Calculated properties

At the HSE06 level, a (001) film of AuCuIn (about 14 Å thick (on the ordered crystal's own axes), with Pd for the outermost In) shows a workfunction of 5.0 eV.
According to optB88-vdW, a (100) film of SrCa2Zn2 (about 9 Å thick (on the ordered crystal's own axes), with Ba for the outermost Ca) has a workfunction of 2.6 eV.
At the r2SCAN+SOC level, the (110) surface of Ta3NbC (C2/m) (9.4 Å film) shows a workfunction of 3.5 eV.
At the PBEsol level, the (010) surface of MnFe3Co (Imm2) (7.0 Å film) (remark: doubtful) shows a workfunction of 4.9 eV.
According to PBEsol+SOC, a (0001) film of Ru4Co (about 11 Å thick ({111} on the underlying cubic axes), with Fe for the outermost Ru) has a workfunction of 4.7 eV.
At the HISS level, a (001)-oriented film of ScNiAl₂ (approx. thickness 13 Å, Sn instead of the outermost Al) shows a workfunction of 4.8 eV.
At the HSE06 level, the (110) face of orthorhombic Cr₃C₂ (Cmcm, No. 63) (10.7 Å thick film) shows a workfunction of 4.2 eV.
At the PBEsol level, the (100) surface of InAl4Sb5 (I-4) (4.9 Å film) (remark: doubtful) shows a workfunction of 4.6 eV.
According to TM, a substitutional Fe impurity at the vanadium site (Fe(V)) in a sheet of TiV₂Se₆ (substituted fraction x = 1/6) (remark: doubtful) has a workfunction of 5.1 eV.
According to HISS, the (11-20) face of rhombohedral Ba₂SrZn₂Ga₂ (R-3m, No. 166) (6.7 Å thick film) has a workfunction of 2.7 eV.
According to HSEsol+SOC, the (010) face of monoclinic HfW₃C₄ (C2/m, No. 12) (4.7 Å thick film) has a workfunction of 4.5 eV.
According to HSE12, the (110) face of tetragonal Zr₅Ti₄Ir₄ (I4/m, No. 87) (22.4 Å thick film) has a workfunction of 3.4 eV.
According to PBEsol, the (010) face of orthorhombic Mn₆Co₅Ge (Cmmm, No. 65) (18.1 Å thick film) has a workfunction of 4.8 eV.
At the rev-vdW-DF2 level, the (11-20) face of rhombohedral Ti₃TaC₂N₂ (R-3m, No. 166) (6.1 Å thick film) shows a workfunction of 4.1 eV.
At the MGGAC level, the (110) face of tetragonal PdCrO₄ (I4₁md, No. 109) (8.9 Å thick film) shows a workfunction of 6.9 eV.
According to PBEsol, the (10-11) surface of Cu (R-3m) (10.8 Å film) has a workfunction of 4.8 eV. In experiments on Cu (Fm-3m), the work function is 4.5 eV (approximate value).
At the LDA level, the (110) surface of Ti2W (I4/mmm) (13.5 Å film) shows a workfunction of 4.7 eV.
At the HISS level, the (11-20) surface of Ni2Ag2In5Bi (P3m1) (6.8 Å film) shows a workfunction of 4.3 eV.
At the r²SCAN level, the (100) surface of TiV3 (P4/nmm) (8.9 Å film) shows a workfunction of 3.5 eV.
At the PBEsol level, the (110) surface of Au4Si (I-42m) (12.0 Å film) shows a workfunction of 4.6 eV.
At the PBEsol level, the (11-20) face of trigonal RuCoCu₂Al₆ (P3m1, No. 156) (8.2 Å thick film) shows a workfunction of 4.6 eV.
According to r²SCAN, the (010) face of monoclinic Y₅HfP₆ (C2/m, No. 12) (17.6 Å thick film) has a workfunction of 3.2 eV.
According to HSE06, the (010) face of orthorhombic Ru₃Ga₂Al (Cmmm, No. 65) (6.3 Å thick film) has a workfunction of 4.7 eV.
At the HSE06 level, a (100)-oriented film of HfMo₂Ga₂ (roughly 10 angstroms thick, using the ordered phase's crystallographic axes, outermost gallium atoms replaced by aluminum) shows a workfunction of 4.3 eV.
According to OFR2, a (100)-oriented film of SrZn₂Al₂ (thickness: approx. 8 Å, indexing: ordered cell) has a workfunction of 3.7 eV.
At the optPBE-vdW level, the (101) face of tetragonal Ta₄Ir₅Zn (P4/mmm, No. 123) (11.4 Å thick film) shows a workfunction of 4.5 eV.
According to r²SCAN, the (11-20) surface of BaTiH4 (R-3m) (8.6 Å film) has a workfunction of 1.6 eV.
At the r²SCAN level, the (001) face of orthorhombic HfTi₂Sb (Cmcm, No. 63) (5.9 Å thick film) shows a workfunction of 3.9 eV.
According to HSE06, the (110) face of tetragonal Ru₂Co₃Al₅ (P4/mmm, No. 123) (8.2 Å thick film) has a workfunction of 4.7 eV.
At the PBEsol level, the (100) face of monoclinic SrV₃O₈ (C2/m, No. 12) (12.9 Å thick film) shows a workfunction of 5.0 eV.
At the r²SCAN level, the (100) face of monoclinic SrRh₂As₂ (P2₁/c, No. 14) (8.4 Å thick film) shows a workfunction of 4.0 eV.
At the HSEsol level, a substitutional Bi impurity at the Te site (Bi(Te)) (site 2 of 4) in a sheet of TaMoTe₄ (substituted fraction x = 1/24) (remark: doubtful) shows a workfunction of 5.0 eV.